{"formula": "rhombohedral ordered Mg0.2Zn0.8O", "sg": "R-3m", "case": "-0.5% equibiaxial strain in (0001)", "xc": "r²SCAN", "average volume per atom [Å3/atom]": 9.6}
{"formula": "monoclinic ordered Mg0.5Zn0.5WO4", "sg": "P2", "xc": "PET-OMAD-S+D3(BJ) (machine-learned potential)", "average volume per atom [Å3/atom]": 10.8}